tetragonal Al2GaN3 [I4/mmm, tetragonal], C_N center (next to 2 Al and 4 Ga), 1 out of 15 | DFT-r2SCAN (remark: doubtful: it includes the strain energy of another functional's geometry) | substitution energy E_sub 4.0 eV
NaSrIn3P4 [P-43m], Cd substituting for Na, 1 in 4 | DFT-r2SCAN | substitution energy E_sub 0.9 eV
tetragonal Hf2Ti6CN7 [I4/mmm, tetragonal], Sn_Ti center (next to 1 C and 5 N), 1 out of 12 | DFT-PBEsol | substitution energy E_sub 6.5 eV
α-cristobalite germanium oxide, Al_Ge center, 1 out of 8 | DFT-PBE | substitution energy E_sub -1.0 eV
trigonal SnGeSi [P3m1, trigonal], Al_Ge center (next to 3 Ge and 1 Sn), 1 out of 8 | PET-OMat-S (machine-learned potential) | substitution energy E_sub 0.1 eV
hexagonal KNbSe2 [P63/mmc, hexagonal], Br_Se center, (0001)-oriented, in-plane biaxial strain of -2%, 1 of 16 sites doped | DFT-PBEsol (remark: doubtful: it includes the strain energy of another functional's geometry) | substitution energy E_sub 1.4 eV
hexagonal SiO2 (silicon dioxide) [P6322, hexagonal], S_O center (site 2 of 2), 1 out of 24 | PW91 (remark: doubtful: it includes the strain energy of another functional's geometry) | substitution energy E_sub 4.4 eV
tetragonal SnSi2 [I-4m2, tetragonal], Al_Sn center, 1 out of 10 | DFT-PBEsol | substitution energy E_sub 0.3 eV
pyrite-type ruthenium oxide, H_O center, 1 out of 16 | DFT-PBEsol | substitution energy E_sub 3.0 eV
hexagonal LuOs3B2 [P6/mmm, hexagonal], Pt_Os center, 1 out of 18 | DFT-r2SCAN | substitution energy E_sub -0.8 eV
SiGe [P3m1], P substituting for Si, 1 in 18 | vdW-DF-cx (remark: doubtful: it includes the strain energy of another functional's geometry) | substitution energy E_sub 0.2 eV
Ba2NbRuO6 [Fm-3m], La substituting for Ba, 1 in 8 | DFT-PBE | substitution energy E_sub -1.1 eV
InGa2As3 [P3m1], C substituting for As (site 5 of 6), 1 in 18 | PET-OMat-S+D3(BJ) (machine-learned potential) | substitution energy E_sub 2.1 eV
hexagonal WMo2C3 [P-6m2, hexagonal], Nb_Mo center, 1 out of 8 | MACE-MPA-0 (machine-learned potential) | substitution energy E_sub -0.2 eV
zincblende tin monocarbide [F-43m, cubic], Bi_Sn center, 1 out of 16 | DFT-PBEsol | substitution energy E_sub 2.5 eV
tetragonal TaSiAs [P4/nmm, tetragonal], Nb_Ta center, 1 out of 8 | DFT-PBEsol | substitution energy E_sub -0.3 eV
orthorhombic SnGe2SiO8 [Imm2, orthorhombic], Al_Ge center (site 1 of 2), 1 out of 6 | PET-OMat-S (machine-learned potential) | substitution energy E_sub -2.3 eV
rhombohedral BiSbTe3 [R3m, rhombohedral], Si_Bi center, 1 out of 7 | PET-OMat-S+D3(BJ) (machine-learned potential) | substitution energy E_sub 0.8 eV
trigonal CaMg2Bi2 [P-3m1, trigonal], Li_Mg center, 1 out of 12 | PET-OMat-S (machine-learned potential) | substitution energy E_sub -0.1 eV
tetragonal Hf4C3N [P4/mmm, tetragonal], O_N center, (001)-oriented, in-plane biaxial strain of +1.6%, 1 of 4 sites doped | MACE-MPA-0 (machine-learned potential) | substitution energy E_sub -1.7 eV
BiTe [P-3m1], S substituting for Te (site 3 of 3), 1 in 18 | PET-OMAD-S (machine-learned potential) (remark: doubtful: it includes the strain energy of another functional's geometry) | substitution energy E_sub -0.1 eV
MnP-type nickel monogermanide, As_Ge center, 1 out of 16 | MACE-MPA-0 (machine-learned potential) | substitution energy E_sub 0.0 eV
alpha-copper indium selenide, Al_In center, 1 out of 8 | PBE+D3 (remark: doubtful: it includes the strain energy of another functional's geometry) | substitution energy E_sub -0.7 eV
kesterite copper zinc tin sulfide, In_Sn center, 1 out of 4 | SevenNet-l3i5 (machine-learned potential) | substitution energy E_sub -0.3 eV
tetragonal LiFeP [P4/nmm, tetragonal], Ni_Fe center, 1 out of 8 | revTPSS (remark: doubtful: it includes the strain energy of another functional's geometry) | substitution energy E_sub -0.4 eV
HfO2 [P42/nmc], Ta substituting for Hf, 1 in 8 | PET-OMat-S (machine-learned potential) | substitution energy E_sub 3.5 eV
monoclinic CdZn3SO3 [Pm, monoclinic], Ga_Cd center, (001) biaxial strain ε∥ = +1.5% (ordered-cell indexing), 1 of 4 sublattice sites | DFT-PBE (remark: doubtful: it includes the strain energy of another functional's geometry) | substitution energy E_sub -0.5 eV
monoclinic ZrTi3Si4 [Pm, monoclinic], Na_Zr center, (100) biaxial strain ε∥ = -2.4% (ordered-cell indexing), 1 of 4 sublattice sites | SevenNet-0 (machine-learned potential) | substitution energy E_sub 3.1 eV
WO3 [P4/nmm], F substituting for O (next to 1 W), under -0.8% of biaxial strain in the (001) plane, 1 in 24 | revPBE (remark: doubtful: it relaxed to a cell whose proportions differ from the given one's by over 8%) | substitution energy E_sub -0.9 eV
WMoS2Se2 [P-6m2], Br substituting for S, 1 in 8 | MACE-MPA-0+D3(BJ) (machine-learned potential) | substitution energy E_sub 0.9 eV
orthorhombic W3MoO12 [Amm2, orthorhombic], N_O center (site 1 of 5), 1 out of 24 | DFT-PBEsol (remark: doubtful: it includes the strain energy of another functional's geometry) | substitution energy E_sub 4.5 eV
AsSbSe3 [Pnma], Si substituting for Sb, 1 in 8 | r2SCAN+rVV10 (remark: doubtful: it includes the strain energy of another functional's geometry) | substitution energy E_sub 0.8 eV